Crystal, Space group, Case, Method, Remark, Engineering tensile strain at the peak stress [%]
Fe, Im-3m, "stretched along [111], otherwise unconstrained", r²SCAN, not checked against measurements; functionals differ widely for this metal; in PBEsol an instability sets in before the peak, 30
In, I4/mmm, "body-centred tetragonal structure, in tension along [100], other stresses relaxed", GGA-PBEsol, "not checked against measurements; in r2SCAN the structure is unstable, or nearly so, even before it's strained; so low a stress is rough, and there may be a later peak; the structure may change to another form before the highest stress; the functionals may not fail in the same way; earlier instabilities weren't tested; the crystal gives way abruptly", 2.1
C, P6_3/mmc, "graphite-type structure, uniaxial tension along [0001], all other stress components relaxed", r2SCAN+rVV10, not checked against measurements, 15
NiAl, Pm-3m, "in tension along [111], other stresses relaxed", r²SCAN, not checked against measurements; in r2SCAN an instability sets in before the peak, 25
Ge, Fd-3m, "in tension along [210], other stresses relaxed", RPBE, not checked against measurements, 22.5
InP, F-43m, "in tension along [210], other stresses relaxed", r²SCAN, not checked against measurements, 25
SiO2, P3_121, "low-quartz structure, tension ∥ [0001], all other σ_ij = 0", RPBE, not checked against measurements; in r2SCAN an instability sets in before the peak, 41.1
La2O3, P-3m1, "A-type structure, in tension along [10-10], other stresses relaxed", r²SCAN, not checked against measurements, 25
ZnO, P63mc, "wurtzite structure, in tension along [0001], other stresses relaxed", RPBE, not checked against measurements, 12.5
NbN, Fm-3m, "in tension along [100], other stresses relaxed", GGA-PBEsol, "not checked against measurements; in r2SCAN the structure is unstable, or nearly so, even before it's strained; earlier instabilities weren't tested", 12.5
NiSi, Pnma, "MnP structure with b < a < c, under uniaxial tensile stress in the [010] direction", GGA-PBEsol, "not checked against measurements; not well converged with the k-mesh, so an early peak may not be real", 16.4
CaF2, Fm-3m, "CaF2 prototype, tensile axis ∥ [110], all other σ_ij = 0", GGA-PBEsol, not checked against measurements; in r2SCAN an instability sets in before the peak, 25
BAs, F-43m, "stretched along [110], otherwise unconstrained", GGA-PBEsol, not checked against measurements, 22.5
LiNbO3, R3c, "LiNbO3-type, uniaxial tension along [2-1-13], other stress components relaxed", RPBE, not checked against measurements, 5.5
Al, Fm-3m, "in tension along [100], other stresses relaxed", GGA-PBEsol, not checked against measurements; in r2SCAN an instability sets in before the peak, 37.5
CeO2, Fm-3m, "CaF2 prototype, tensile axis ∥ [111], all other σ_ij = 0", GGA-PBEsol, not checked against measurements, 15
MoSi2, I4/mmm, "C11b structure, uniaxial tension along [101], all other stress components relaxed", r²SCAN, not checked against measurements; in r2SCAN an instability sets in before the peak, 15
SiC, P6_3mc, "polytype 4H, tensile axis [2-1-10], other σ_ij = 0", r²SCAN, not checked against measurements, 27.5
Ta, Im-3m, "stretched along [110], otherwise unconstrained", r²SCAN, not checked against measurements; in r2SCAN an instability sets in before the peak, 35
GaAs, F-43m, "stretched along [221], otherwise unconstrained", r²SCAN, not checked against measurements, 17.5
TaN, P-6m2, "WC-type, uniaxial tension along [0001], other stress components relaxed", GGA-PBEsol, not checked against measurements; in r2SCAN an instability sets in before the peak, 32.5
WSi2, I4/mmm, "C11b structure, uniaxial tension along [110], all other stress components relaxed", GGA-PBEsol, not checked against measurements; in r2SCAN an instability sets in before the peak, 22.5
W, Im-3m, "stretched along [210], otherwise unconstrained", GGA-PBEsol, not checked against measurements, 12.5